Calculated properties

## bixbyite In2O3 (Ia-3), vacancy of In, charge +1, spin 1, on the In site with 6 O at a mean 2.19 Å, about C1 symmetry, nucleus: In with 5 O at 2.10 to 2.19 Å, 4.58 Å from the atom with the most spin, mean of 2 alike
r2SCAN on HSE06 geometries results
remark: a lower, rearranged state exists; the state is in doubt; the isotropic part lacks core polarization
isotropic hyperfine coupling constant a_iso for ¹¹⁵In: -16.2 MHz
¹¹⁵In dipolar hyperfine coupling T (A∥ = A_iso + 2T): 0.25 MHz

## InGaZnO₄ (#10), Mg-Zn pair (Mg_Zn–Zn_Ga), Ga and Zn ordered in rows, charge 0, spin 1/2, about C1 symmetry, nucleus: In with 6 O at 2.16 to 2.21 Å, 4.61 Å from the atom with the most spin
PBEsol on HSE06 geometries results
remark: the isotropic part lacks core polarization
isotropic hyperfine coupling constant a_iso for ¹¹⁵In: -7.25 MHz
¹¹⁵In dipolar hyperfine coupling T (A∥ = A_iso + 2T): 0.38 MHz